When NiPd8Au2 (space group P-1) is calculated with r²SCAN, the magnitude of the Ni spin magnetic moment with spin-orbit coupling is 1.28 μ_B, the magnitude of the Pd spin magnetic moment with spin-orbit coupling is 0.24 μ_B and the total spin moment (SOC included) is 3.10 μB per formula unit.
When Ta₂Co₃P (space group P6₃/mmc) is calculated with r²SCAN, the magnitude of the Co spin magnetic moment with spin-orbit coupling is 0.15 μ_B and the total spin moment (SOC included) is 0.74 μB per formula unit.
When Fr2NaGdF6 (space group Fm-3m) is calculated with r²SCAN, the magnitude of the Gd spin magnetic moment with spin-orbit coupling is 6.81 μ_B and the total spin moment (SOC included) is 6.97 μB per formula unit.
We ran r²SCAN on CePuPt₂As₂ (space group P-3m1) and found that its magnitude of the Ce spin magnetic moment with spin-orbit coupling is 0.96 μ_B and its magnitude of the Pu spin magnetic moment with spin-orbit coupling is 4.77 μ_B.
We ran r²SCAN+rVV10 on Rb2PaCl4F2 (space group C2/m) and found that its magnitude of the Pa spin magnetic moment with spin-orbit coupling is 0.71 μ_B and its total spin moment (SOC included) is 0.94 μB per formula unit.
When FrNiO₂ (space group C2/m) is calculated with r²SCAN+U, the magnitude of the Ni spin magnetic moment with spin-orbit coupling is 0.82 μ_B.
We ran r²SCAN+rVV10 on YbCd(OH)₂Cl₂ (space group P3m1) and found that its magnitude of the Yb spin magnetic moment with spin-orbit coupling is 0.13 μ_B and its total spin moment (SOC included) is 0.13 μB per formula unit.
We ran r²SCAN on FeSn₄ (space group P4/mmm) and found that its magnitude of the Fe spin magnetic moment with spin-orbit coupling is 2.69 μ_B.